Computed values

compound & space group & case & functional & remark & result \\
\hline
tetragonal Ag1 Au2 In1 & #123 & - & DFT (PBEsol) & - & Drude ħω_p (c-axis component) 7.998 eV; direction-averaged ρλ 9.669 10⁻¹⁶ Ω m²; bulk resistivity × MFP, basal plane 9.658 10⁻¹⁶ Ω m²; c-axis resistivity scaling figure of merit (ρ0λ) 9.689 10⁻¹⁶ Ω m²; Poisson's ratio νH in the Hill approximation 0.426; longitudinal wave speed cL in a polycrystal 3.258 km/s \\
trigonal Ag2 Ba1 Ca1 Cu2 & #164 & - & DFT (PBEsol) & doubtful & Drude ħω_p (c-axis component) 3.094 eV; c-axis resistivity scaling figure of merit (ρ0λ) 32.63 10⁻¹⁶ Ω m² \\
rhombohedral Al1 Au2 Sr1 & #166 & - & DFT (r2SCAN) & doubtful & Drude ħω_p (c-axis component) 2.492 eV; c-axis resistivity scaling figure of merit (ρ0λ) 57.89 10⁻¹⁶ Ω m² \\
tetragonal Al1 Mo1 Nb1 W1 & #99 & at the lattice parameters of TiNbMoAl & DFT (PBEsol) & doubtful & Drude ħω_p (c-axis component) 3.954 eV \\
rhombohedral La1 Mg1 Ni2 & #166 & - & DFT (PBEsol) & doubtful & Drude ħω_p (c-axis component) 2.916 eV \\
tetragonal Al3 Co1 Ni1 Ru1 & #99 & - & DFT (r2SCAN) & doubtful & Drude ħω_p (c-axis component) 3.503 eV \\
rhombohedral Ba1 Ga1 Ni1 Pd1 & #160 & - & DFT (r2SCAN) & doubtful & Drude ħω_p (c-axis component) 1.919 eV \\
rhombohedral Ba1 Cu1 Ga1 Sr1 & #160 & - & DFT (r2SCAN) & doubtful & Drude ħω_p (c-axis component) 0.902 eV; c-axis resistivity scaling figure of merit (ρ0λ) 101.4 10⁻¹⁶ Ω m² \\
tetragonal Au3 Mg1 Zr2 & #123 & - & DFT (r2SCAN) & doubtful & Drude ħω_p (c-axis component) 4.435 eV \\
Ti2PdN & R-3m & - & DFT (r2SCAN) & doubtful & Drude ħω_p (c-axis component) 2.556 eV; c-axis resistivity scaling figure of merit (ρ0λ) 28.70 10⁻¹⁶ Ω m² \\
tetragonal Ga1 V2 & #139 & at the lattice parameters of V2Al & DFT (PBEsol) & doubtful & Drude ħω_p (c-axis component) 1.950 eV \\
tetragonal In1 N1 Ti1 Y2 & #123 & - & DFT (PBEsol) & - & Drude ħω_p (c-axis component) 2.908 eV; direction-averaged ρλ 18.57 10⁻¹⁶ Ω m²; bulk resistivity × MFP, basal plane 19.30 10⁻¹⁶ Ω m²; c-axis resistivity scaling figure of merit (ρ0λ) 17.25 10⁻¹⁶ Ω m²; Poisson's ratio νH in the Hill approximation 0.233; longitudinal wave speed cL in a polycrystal 5.665 km/s \\
rhombohedral Cu1 Ga1 Sr1 Zn1 & #160 & - & DFT (r2SCAN) & doubtful & Drude ħω_p (c-axis component) 3.270 eV; c-axis resistivity scaling figure of merit (ρ0λ) 27.78 10⁻¹⁶ Ω m² \\
IrAgSn4 & P4/mmm & - & DFT (PBEsol) & doubtful & Drude ħω_p (c-axis component) 5.925 eV \\
rhombohedral Al1 Cu1 Ni1 Sr1 & #160 & - & DFT (PBEsol) & doubtful & Drude ħω_p (c-axis component) 3.043 eV; c-axis resistivity scaling figure of merit (ρ0λ) 27.48 10⁻¹⁶ Ω m² \\
tetragonal Mo1 N1 V1 & #129 & at the lattice parameters of TaMoN & DFT (r2SCAN) & doubtful & Drude ħω_p (c-axis component) 2.159 eV; c-axis resistivity scaling figure of merit (ρ0λ) 43.35 10⁻¹⁶ Ω m² \\
tetragonal Ag1 Cu1 Zn2 & #119 & - & BEEF-vdW & doubtful & Drude ħω_p (c-axis component) 7.067 eV \\
rhombohedral Ni1 Ru3 Y2 & #166 & - & DFT (r2SCAN) & doubtful: two programs disagree under PBEsol & Drude ħω_p (c-axis component) 1.289 eV; c-axis resistivity scaling figure of merit (ρ0λ) 124.1 10⁻¹⁶ Ω m² \\
In2GaTe3 & P-3m1 & -2% biaxial strain in the (0001) plane & DFT (r2SCAN) & doubtful & Drude ħω_p (c-axis component) 5.700 eV; strain energy per atom 4.982 meV/atom \\
tetragonal Au1 Pt1 W1 & #107 & - & DFT (PBEsol) & doubtful & Drude ħω_p (c-axis component) 5.160 eV \\
tetragonal Mg3 Zr1 & #123 & - & DFT (PBEsol) & doubtful & Drude ħω_p (c-axis component) 2.868 eV \\
rhombohedral Al3 Co1 Ta2 & #166 & external pressure of 2.5 GPa & DFT (PBEsol) & doubtful & Drude ħω_p (c-axis component) 3.755 eV \\
NiRh2 & I4/mmm & on the lattice of IrRh2 & DFT (PBEsol) & - & Drude ħω_p (c-axis component) 6.355 eV; direction-averaged ρλ 4.292 10⁻¹⁶ Ω m²; bulk resistivity × MFP, basal plane 4.074 10⁻¹⁶ Ω m²; c-axis resistivity scaling figure of merit (ρ0λ) 4.808 10⁻¹⁶ Ω m² \\
hexagonal Cu5 W1 & #189 & - & DFT (r2SCAN) & doubtful & Drude ħω_p (c-axis component) 3.154 eV \\